Formula & Symmetry & Functional & Remark & PbSe–SnSe mixing energy (Fm-3m endmembers as reference) [meV per atom] \\
\hline
cubic Pb3SnSe4 & Pm-3m & DFT (LDA) & doubtful: the cell and its end members may not have kept one structure & 2.756 \\